With r2SCAN, we obtain for YAsSe (space group Pnma) a Bader volume averaged over Y sites of 14.8 Å3, a Bader volume averaged over As sites of 23.8 Å3 and a Bader volume averaged over Se sites of 28.8 Å3. Calculations on Pd6MgAs (space group P4/mmm) with r2SCAN yield a Bader volume averaged over Mg sites of 5.4 Å3, a Bader volume averaged over Pd sites of 16.7 Å3 and a Bader volume averaged over As sites of 15.0 Å3. Calculations on Rh5TiMg4 (space group P4/mmm) with r2SCAN yield a Bader volume averaged over Mg sites of 5.1 Å3, a Bader volume averaged over Ti sites of 9.1 Å3 and a Bader volume averaged over Rh sites of 23.5 Å3. With r2SCAN+U, we obtain for WBaF7 (space group P2_1/c) a Bader volume averaged over Ba sites of 24.6 Å3, a Bader volume averaged over W sites of 9.4 Å3 and a Bader volume averaged over F sites of 14.9 Å3. With r2SCAN, we obtain for AlV8Ge2 (space group C2/m) a Bader volume averaged over V sites of 12.7 Å3, a Bader volume averaged over Al sites of 13.3 Å3 and a Bader volume averaged over Ge sites of 18.4 Å3. Calculations on Ir2La4Br (space group R-3m) with r2SCAN+rVV10 yield a Bader volume averaged over La sites of 29.0 Å3, a Bader volume averaged over Ir sites of 34.3 Å3 and a Bader volume averaged over Br sites of 36.7 Å3. Calculations on HfVGa (space group Imma) with r2SCAN yield a Bader volume averaged over Hf sites of 17.1 Å3, a Bader volume averaged over V sites of 14.4 Å3 and a Bader volume averaged over Ga sites of 19.1 Å3. Calculations on V2O3 (space group P-1) with r2SCAN+U yield a Bader volume averaged over V sites of 8.0 Å3 and a Bader volume averaged over O sites of 11.0 Å3. With r2SCAN, we obtain for Mo6AgSe4S4 (space group P1) a Bader volume averaged over Ag sites of 20.6 Å3, a Bader volume averaged over Mo sites of 13.6 Å3, a Bader volume averaged over Se sites of 26.3 Å3 and a Bader volume averaged over S sites of 22.5 Å3. With r2SCAN, we obtain for RhNa2P2 (space group P4/mbm) a Bader volume averaged over Na sites of 8.9 Å3, a Bader volume averaged over Rh sites of 23.5 Å3 and a Bader volume averaged over P sites of 21.9 Å3. Calculations on MnSrF6 (space group R-3) with r2SCAN+U yield a Bader volume averaged over Sr sites of 17.7 Å3, a Bader volume averaged over Mn sites of 6.1 Å3 and a Bader volume averaged over F sites of 15.3 Å3. Calculations on Ga3CuCa3 (space group C2/m) with r2SCAN yield a Bader volume averaged over Ca sites of 15.5 Å3, a Bader volume averaged over Cu sites of 21.5 Å3 and a Bader volume averaged over Ga sites of 31.7 Å3. Calculations on FeMnTiSi (space group F-43m) with r2SCAN yield a Bader volume averaged over Ti sites of 8.7 Å3, a Bader volume averaged over Mn sites of 11.7 Å3, a Bader volume averaged over Fe sites of 12.4 Å3 and a Bader volume averaged over Si sites of 13.4 Å3. Calculations on Sn6Au2Pd (space group C2/m) with r2SCAN yield a Bader volume averaged over Pd sites of 20.9 Å3, a Bader volume averaged over Au sites of 27.9 Å3 and a Bader volume averaged over Sn sites of 26.3 Å3. With r2SCAN, we obtain for Ir3FeZr2 (space group R-3m) a Bader volume averaged over Zr sites of 13.4 Å3, a Bader volume averaged over Fe sites of 11.1 Å3 and a Bader volume averaged over Ir sites of 20.0 Å3. Calculations on SeF4 (space group P2_12_12_1) with r2SCAN+rVV10 yield a Bader volume averaged over Se sites of 12.2 Å3 and a Bader volume averaged over F sites of 15.0 Å3.